Calculated properties

| compound | symmetry | theory | result | experiment |
|---|---|---|---|---|
| Co3SnGeS2 | R-3m | r²SCAN | ρ_calc 7.11 g/cm3; cohesion energy 4.11 eV per atom; N(EF) 0.22 per eV per atom | - |
| CaCO3 | P21/m | r2SCAN+rVV10 | ρ_calc 2.92 g/cm3; energy relative to competing phases 22 meV atom⁻¹; cohesion energy 6.16 eV per atom | CaCO3 (R-3c): cohesive energy 2850 kJ/mol (standard enthalpy of atomisation); CaCO3 (trigonal (marble), R-3c): density 2.71 g/cm³ |
| Ca(HSO4)2·H2O | P2/c | r2SCAN+rVV10 | ρ_calc 2.34 g/cm3; cohesion energy 4.36 eV per atom | - |
| MgVN2 | P63/mmc | r²SCAN | ρ_calc 4.71 g/cm3; energy relative to competing phases 56 meV atom⁻¹; cohesion energy 5.14 eV per atom; N(EF) 0.14 per eV per atom | - |
| CaEu(CO3)2 | Pmn21 | r²SCAN | ρ_calc 4.30 g/cm3; energy relative to competing phases 7 meV atom⁻¹; cohesion energy 6.06 eV per atom | - |
| ZrNbGe | I4/mmm | r²SCAN | ρ_calc 7.63 g/cm3; energy relative to competing phases -62 meV atom⁻¹; cohesion energy 6.11 eV per atom; N(EF) 0.45 per eV per atom | - |
| SrNiF4 | Cmc21 | r2SCAN+U | ρ_calc 4.59 g/cm3; energy relative to competing phases 14 meV atom⁻¹ | - |
| KMn2F6 | Fm-3m | PBE | ρ_calc 3.27 g/cm3; energy relative to competing phases -8 meV atom⁻¹; cohesion energy 4.29 eV per atom; N(EF) 0.16 per eV per atom | - |
| K3OCl | R-3 | r²SCAN | ρ_calc 1.91 g/cm3; energy relative to competing phases 24 meV atom⁻¹; cohesion energy 2.91 eV per atom | - |
| Co4Mn5S8Cl2 | Pmm2 | r2SCAN+rVV10 | ρ_calc 3.60 g/cm3; energy relative to competing phases 37 meV atom⁻¹; cohesion energy 4.29 eV per atom | - |
| Na2BC3N3 | P-62m | r²SCAN | ρ_calc 1.78 g/cm3; energy relative to competing phases 447 meV atom⁻¹; cohesion energy 5.24 eV per atom | - |
| DyCu2Ge2 | I4/mmm | PBE | ρ_calc 8.48 g/cm3; energy relative to competing phases -34 meV atom⁻¹; N(EF) 0.24 per eV per atom | - |
| Cs3CoFeO5 | Pm | r2SCAN+U | ρ_calc 4.52 g/cm3 | - |
| Ni4PdO5 | I4/m | r2SCAN+U | ρ_calc 7.24 g/cm3; energy relative to competing phases 126 meV atom⁻¹ | - |
| Pb(SeO3)2 | P-3 | r2SCAN+rVV10 | ρ_calc 5.65 g/cm3; energy relative to competing phases 136 meV atom⁻¹; cohesion energy 3.68 eV per atom | Pb(SeO3)2 (monoclinic): density 5.461 g/cm³ (X-ray diffraction) |
| YNi3Si2 | P6/mmm | PBE | ρ_calc 6.31 g/cm3; energy relative to competing phases 47 meV atom⁻¹; cohesion energy 5.32 eV per atom; N(EF) 0.74 per eV per atom | - |
| Mn2CoP2 | P42/nmc | r²SCAN | ρ_calc 5.69 g/cm3; energy relative to competing phases 34 meV atom⁻¹; cohesion energy 4.16 eV per atom; N(EF) 0.27 per eV per atom | - |
| Ta4O5 | Cmmm | r²SCAN | ρ_calc 12.15 g/cm3; energy relative to competing phases 47 meV atom⁻¹; cohesion energy 7.45 eV per atom; N(EF) 0.23 per eV per atom | - |
| ZrH2Si2O5 | C2 | r2SCAN+D4 | ρ_calc 2.41 g/cm3; energy relative to competing phases 189 meV atom⁻¹ | - |
| TaRuSi | Ima2 | r²SCAN | ρ_calc 11.82 g/cm3; cohesion energy 6.99 eV per atom; N(EF) 0.585 per eV per atom | - |
| HfZrCoAs | P21/m | r²SCAN | ρ_calc 9.68 g/cm3; N(EF) 0.60 per eV per atom | - |
| ZnMn2FeO4 | Cmmm | r2SCAN+U | ρ_calc 5.81 g/cm3; energy relative to competing phases 53 meV atom⁻¹ | - |
| Sr3Co2Rh4Si6 | I-4m2 | r²SCAN | ρ_calc 6.08 g/cm3; energy relative to competing phases 19 meV atom⁻¹; cohesion energy 5.10 eV per atom; N(EF) 0.30 per eV per atom | - |
| GdHg2 | P6/mmm | r²SCAN | ρ_calc 12.81 g/cm3; energy relative to competing phases -34 meV atom⁻¹; cohesion energy 2.14 eV per atom; N(EF) 0.55 per eV per atom | - |